Computed values

| crystal | system | theory | remark | result |
|---|---|---|---|---|
| a shorted capacitor of wurtzite Al0.67Sc0.33N (0001) between Ti-ended TiN(111) electrodes | 8 cation planes thick, ordered alloy with zigzag chains of the rarer cation, rock-salt TiN strained to fit the film, single domain, with Ga in place of all the outermost cations at its top interface, polarized toward the top interface, planes counted from the interface that the polarization points away from | r2SCAN+rVV10 | not checked against measurements; the electrode is strained by up to 5.6%; an interface reacted | avg. cation Bader charge, cation plane no. 7 2.15 e; avg. cation Bader charge, cation plane no. 8 0.24 e |
| baddeleyite-type HfO₂ | complex formed by a carbon dopant on an oxygen site and a tantalum dopant on a hafnium site, in its lowest form at each charge | HSE06 | the supercell may bias an open shell's anisotropy; not checked against measurements | dΔE_f/dε for (001) in-plane biaxial strain (positive in tension), q = +2, εF = 0 at the VBM 21 meV/%; linear coefficient of E_f(ε) for uniaxial stress in the [100] direction, ε > 0 in tension, charge state +2, εF at the VBM 43 meV/% |
| hafnon (HfSiO₄) | complex formed by a lanthanum dopant on a hafnium site and a nitrogen dopant on an oxygen site, in its lowest form at each charge | HSE06 | the pair may not be bound; the supercell may bias an open shell's anisotropy; not checked against measurements | dΔE_f/dε for (001) in-plane biaxial strain (positive in tension), q = -1, εF = 0 at the VBM -394 meV/%; dE_f/dε for uniaxial stress ∥ [100] (ε > 0 in tension, q = -1, EF = E_VBM, min. over orientations) -204 meV/%; strain coefficient of the formation energy (tension positive) for uniaxial loading along [100] with free lateral relaxation, most positive over orientations, charge -1, Fermi level at EV -171 meV/% |
| hydrogen interstitial (H_i) in the vicinity of the monolayer MoS₂/a-SiO₂ interface | 0.4 Å into the monolayer MoS2 from interface 2, bonded to 1 O at charge +1, bonded to 1 S at charge -1 | HSE06+D3(BJ) | one site in one model; a metastable level; this method missed its lab check | vertical level for charge 0 → -1 above the VBM of monolayer MoS₂ 2.20 eV; energy gained by relaxing the defect in charge state -1 from the geometry of charge state 0 0.32 eV; mass-weighted structural difference between the equilibrium geometries in charge states 0 and -1 3.1 amu^½ Å |
| Ru(Me-amd)2(CO)2 adsorbed on Ru(0001) precovered with 5.0 O per nm² | 1.59 nm² cell, Me-amd: N,N'-dimethylacetamidinate | optB88-vdW//rev-vdW-DF2 | the same calculation in rev-vdW-DF2 missed its lab check on clean surfaces | energy of adsorption (negative = exothermic) -3.75 eV; shift in adsorption energy vs. the clean surface (positive if weaker) 0.86 eV |
| cubic Y₂O₃ | complex formed by a fluorine dopant on an oxygen site and an yttrium-site vacancy, charge -1, spin 1/2, on the Y site with 6 O at a mean 2.28 Å, about C1 symmetry, nucleus: O with 4 Y at 2.27 to 2.37 Å, 2.76 Å from the atom with the most spin | HSE06 | this charge is never the stable one | ¹⁷O principal hyperfine coupling constant (smallest in magnitude) 1.32 MHz; intermediate-magnitude principal value of the ¹⁷O hyperfine tensor 1.37 MHz; largest-magnitude principal value of the ¹⁷O hyperfine tensor -20.5 MHz; core-polarization contribution to the ¹⁷O isotropic hyperfine coupling constant 6.05 MHz |
| amorphous InGaZnO_x (In/Ga/Zn molar ratio 1/3/6) | O atom (bonded to 1 Ga and 2 Zn at 1.82 to 1.97 Å), defect-free, quenched sample 6 | r2SCAN | such values missed their lab check; a learned potential made the glass; the sign means little, as η is near 1 | C_Q(¹⁷O) -4.59 MHz; ηQ 0.90 |
| amorphous Al₂O₃ film on amorphous InGa₃Zn₂O₈ | O atom (bonded to 3 Al at 1.74 to 1.99 Å; 2.5 Å from the defect's centre; 5.3 Å into the amorphous Al2O3 from the interface) at an O vacancy (charge +2; 5.2 Å into the amorphous Al2O3 from the interface) in a stack | PBEsol ΔSCF on HSE06 geometries | atoms' shifts narrowly missed their lab check; one small model of the interface | ΔEB(O 1s) referenced to the average line position inside the a-Al₂O₃ layer without the defect 0.26 eV; initial-state part of ΔEB(O 1s) w.r.t. the mean EB of interior sites in amorphous Al₂O₃ with the defect absent 0.42 eV; core-hole relaxation contribution to the O 1s chemical shift vs. the defect-free a-Al₂O₃ interior average -0.16 eV |
| α-Al₂O₃ (0001) (hydroxylated, bridging OH: 15.3 nm⁻²) | surface O atom (bonded to 2 Al, and to Cu of the adsorbate; accepting an H bond from O; 0.1 Å below the adsorbate-free surface's top heavy atom) beside the adsorbed product of the step O-H* + [Cu(iPr-amd)]2 → O-Cu2(iPr-amd)* + HiPr-amd (iPr-amd = N,N'-diisopropylacetamidinato), coverage 0.73 per nm² | r2SCAN+rVV10 | the product may have lower forms | distance from O to its nearest bonded Al neighbour 1.78 Å; longest O–Al bond length 1.85 Å; r(O_surf–Cu_ads) 1.80 Å; d(H···A) of the H-bond accepted from O 2.08 Å |
| single Mo adatom on clean InP(110) | including any reaction with the surface | rev-vdW-DF2 | the same calculation in r2SCAN+rVV10 missed its lab check; an atom lies within the surface; it reacts with the surface, and a lower structure may well be missing | binding energy relative to the free atom (positive = bound) 4.89 eV |
| non-crystalline In-Ga oxide of metal composition In:Ga = 1:5 | Ga atom (neighbours O at 1.85, 1.92, 1.92 and 2.04 Å; H at 1.71 Å; nearest metal Ga at 2.91 Å; 1.71 Å from the defect) at interstitial H (charge -1; as H on metal; nearest metals Ga at 1.7 Å, In at 1.8 Å, Ga at 2.3 Å, In at 2.8 Å and Ga at 3.6 Å) | LAK on r2SCAN geometries | such values missed their lab check; a learned potential made the glass; usually not the lowest form at this charge | C_Q (e²qQ/h) of ⁷¹Ga 9.5 MHz; ηQ 0.21 |
| bare (11-20) face of 4H-SiC | C atom (in C2H5O; bonded to 2 H, O and C) of reacted EtOH (split into C2H5O (on Si) and H (on C)), coverage 0.93 per nm² | r2SCAN on r2SCAN+rVV10 geometries | other products may be lower | Bader effective charge of carbon in the ground state 0.55 e; Bader charge of C with the core hole (hole charge included) -0.56 e; number of electrons gained by the adsorbate on core-hole formation from Bader analysis, which overestimates the charge transfer 0.16 |